Simulation summary

Task: estimate the HSE06 ΔSCF result for an O atom (bonded to 2 Si at 1.61 to 1.62 Å with an angle of 150°; 2.3 Å from the defect's centre; 6.5 Å into the amorphous SiO2 from the interface) at an O vacancy (charge +1; spin moment 1 μB; 5.9 Å into the amorphous SiO2 from the interface) in a stack of amorphous SiO2 capped with amorphous Al2O3 (remark: atoms' shifts narrowly missed their lab check; one small model of the interface; the mean of any spin-split line).
Answer: core-level O 1s binding-energy shift (relative to the same atom without the defect) 0.72 eV

Task: estimate the r²SCAN + transition-state theory result for interstitial H in amorphous Ga-Zn-O with an Ga/Zn atomic ratio of 1/1 (structure 1, 162 atoms per cell) (remark: a learned potential made the glass; not checked against measurements).
Answer: ratio of the proton's diffusivity to the deuteron's (at 100 °C) 1.5, ratio of the proton's diffusivity to the deuteron's (at 200 °C) 1.4, ratio of the proton's diffusivity to the deuteron's (at 300 °C) 1.4 and ratio of the proton's diffusivity to the deuteron's (at 400 °C) 1.4